Calculated properties

rev-vdW-DF2 run on Ge1 Te2 Zn1 (space group R3m) finished: bulk modulus = 39 GPa
GGA-PBEsol run on Al2 Fe3 Pb1 (space group P-3m1) finished: lowest optical phonon at the zone centre (negative if imaginary) = 136.6 cm⁻¹
r²SCAN run on Br5 Ni1 Tl2 (space group I4mm) finished: mean electron effective mass = 0.99 electron masses
HSEsol run on As1 Bi2 Sb5 Ti4 (space group Amm2), +2.4% biaxial strain parallel to (010), zero out-of-plane strain finished: density of states within about 0.4 eV of the Fermi level = 0.280 states/eV per atom, energy relative to the unstrained cell = 17.68 meV/atom, mean in-plane stress, positive in tension = 5.385 GPa
LDA run on Ag1 K2 Sb1 (space group Cmcm), -0.75% axial strain in the [100] direction finished: calculated smallest direct gap = 1.227 eV
HSE12 run on ZnTe (space group R-3m) finished: calculated band gap = 2.0 eV [measured: ZnTe (F-43m): band gap = 2.2 eV (approximate)]
GLLB-SC run on Ba3In2As3P (space group C2), at 1 GPa finished: calculated smallest direct gap = 1.958 eV
MS0 run on La2Zr2O5Te2 (space group I4/mmm), at 9 GPa finished: calculated smallest direct gap = 0.911 eV
GGA-PBEsol run on ReAlB4 (space group P6/mmm) finished: calculated band gap = 0.0 eV
SCAN run on Ga4 Ti2 Zr1 (space group I4/mmm) (remark: doubtful: it includes the strain energy of another functional's geometry) finished: formation energy = -0.6 eV per atom
r²SCAN run on Ru2 Si1 (space group P-62m) finished: formation energy = -0.3 eV per atom
LDA run on Cu2 In1 (space group I4/mmm) (remark: doubtful: it includes the strain energy of another functional's geometry) finished: energy relative to the Fd-3m structure = 64.98 meV/atom
HSE06 run on Ag1 Br1 I2 Sr1 (space group C2), at the lattice parameters of BaAgI2Br finished: calculated smallest direct gap = 3.553 eV
r²SCAN run on Ga5 Sc1 Zn1 (space group P4/mmm) finished: density = 6.172 g/cm³, mean distance to the nearest neighbour = 2.661 Å, lattice constant a = 4.351 Å, lattice constant c = 6.522 Å, mean distance from the Sc site to its 14 nearest neighbours = 2.990 Å
r²SCAN run on elpasolite Cs2KCuF6, -1.6% equibiaxial strain in (111) finished: lowest optical phonon at the zone centre (negative if imaginary) = 67.33 cm⁻¹
rev-vdW-DF2 run on HgSiAsH (space group P3m1) finished: calculated smallest direct gap = 2.068 eV
MACE-MPA-0 (machine-learned potential) run on Ca1 Ir1 La1 (space group I4mm) finished: volume = 29 Å³ per atom
MS0 run on As1 Cs1 Zn1 (space group C2/m) finished: formation energy = -0.5 eV per atom
HSE06 run on Cu2SiSe3 (space group Imm2), on the lattice of Cu2SiS3 finished: calculated band gap = 0.8 eV
LDA run on V2AlC MAX phase (space group P63/mmc) finished: density of states within about 0.2 eV of the Fermi level = 0.565 states/eV per atom
DD-RSH-CAM run on F2 Sr2 Te2 Zn1 (space group P-4m2), +2.4% equibiaxial strain in (100) finished: calculated band gap = 2.9 eV
r²SCAN run on CsRbLa2O4 (space group P-6m2), +3% biaxial strain in the (0001) plane finished: lattice constant a = 3.864 Å, lattice constant c = 13.19 Å, density = 5.453 g/cm³, mean distance to the nearest neighbour = 2.655 Å, shortest distance from Rb to its first shell of neighbours = 3.042 Å, longest distance from Rb to its first shell of neighbours = 3.042 Å
HISS+SOC run on Au2 Cu2 O4 Pb1 Sn1 (space group C2) finished: calculated smallest direct gap = 2.076 eV, hole mass (harmonic mean over directions) = 0.638 m_e
HSE12 run on ZnMn4S2Te3 (space group R3m), on the lattice of ZnCd4S2Te3 finished: calculated band gap = 1.3 eV